With r2SCAN+rVV10, we obtain for orthorhombic Sr3Te2Se (space group Immm) (temperature: 600 K) a lattice thermal conductivity within one 100 nm grain (a) of 2.1 W/(m K), a lattice thermal conductivity within one 100 nm grain (b) of 2.4 W/(m K) and a lattice thermal conductivity within one 100 nm grain (c) of 2.0 W/(m K).
Calculations on tetragonal ordered Sr0.8Ca0.2F2 (space group I4/m) (temperature: 600 K) with DFT-r2SCAN yield a frequency below which heat is carried (50%) of 62 cm-1 and a frequency below which heat is carried (90%) of 203 cm-1.